[RPBE] trigonal Al5GaN6 (P31m), substitutional Cd on the Al site (site 2 of 2), dopant: Cd, 20%: largest local spin magnetic moment μ_spin = 0.231 Bohr magnetons
[PBE] (1 1 0)-oriented orthorhombic F3FeNa surface (Cmcm), 9.0 Å slab (remark: doubtful: differences from other cells or methods may come from unequal k-meshes, smearings or other settings): largest local spin magnetic moment μ_spin = 3.408 Bohr magnetons